Calculated properties

Calculations on a trigonal K2SiH6(11-20) slab (slab thickness = 10.6 Å) with HISS yield an ionization energy of 4.8 eV.
Calculations on a neutral vacant Zn site (site 2 of 5) in ordered Cd0.5Zn0.5S0.8Se0.2 (space group Cm) (40-site supercell) with r²SCAN+rVV10 (remark: doubtful: the moment doesn't fit the electron count, so bands are partly filled on this k-mesh) yield a net spin moment of the cell of 0.990 μB and a largest spin moment on one atom of 0.267 μB.
With rVV10, we obtain for ZrTeS4 (space group P2/m) (remark: doubtful) a mean electron effective mass of 0.26 m_e.
With GGA-PBEsol, we obtain for a neutral vanadium antisite on the Nb site (site 1 of 2) in VNb3Ta4C8 (space group P2/m) (32-atom cell, μi = μi(pure element)) a formation energy of 0.5 eV.
Calculations on S on the Se site (3-fold site) in AgSe3I (space group Pmna) (substitution level 1/24) with LDA (remark: doubtful: it includes the strain energy of another functional's geometry) yield a substitution energy of -0.1 eV.
With r²SCAN+rVV10, we obtain for Sb substituting for Sn in Ca2SnGeTe4 (space group P2/m) (1 in 4) a substitution energy of 1.6 eV.
Calculations on ordered Mg0.5Zn1.5Pt3Si (space group R3m) with HSE (remark: doubtful: it includes the strain energy of another functional's geometry) yield a formation energy of -0.7 eV/atom.
Calculations on an InCu2Se2S(010) slab (space group Cc) (slab thickness = 5.9 Å) with r²SCAN yield a work function of 5.7 eV.
With r²SCAN, we obtain for a Ni4PtFe2(010) slab (space group Cm) (slab thickness = 6.4 Å) a calculated band gap of 0.0 eV.
With HSE, we obtain for NiIr2 (space group I4/mmm) a density of states within about 0.4 eV of the Fermi level of 0.623 states/eV per atom.
With r²SCAN, we obtain for ordered Sn0.25Si1.25Ge0.5C (space group Pm) a density of states within about 0.4 eV of the Fermi level of 0.150 states/eV per atom.
Calculations on Ca2HfPbO6 (space group P21/c) with LDA (remark: doubtful: it includes the strain energy of another functional's geometry) yield a formation energy of -3.0 eV/atom.